Computed values

According to HSE06 (partly with r²SCAN force constants) + T-matrix and Boltzmann transport, C_N in β-trisilicon tetranitride in P6_3/m, No. 176 (N site at Wyckoff 2c (C3 axis), q = 0, 1 unpaired e⁻, 1×10²⁰ defects/cm³, orientational average) (remark: the same calculation in r2SCAN missed its lab check; leaves out scattering by the defect's spin or reorientation; this method makes the pure crystal's conductivity far too high) has a thermal resistivity increment ΔW (300 K) of 0.73 m K/kW.